Computed values

Task: estimate the DFT (r2SCAN) result for O vacancy with added N near the amorphous HfO2/amorphous SiO2 interface (1.2 Å from interface 1 on the amorphous HfO2 side) (remark: one site in one model; a nearby site is lower; a lower state of another sort isn't counted; a lower structure may be missing; not checked against measurements).
Answer: binding energy of N relative to a free N atom (positive if bound), Fermi level at midgap of amorphous HfO2 5.49 eV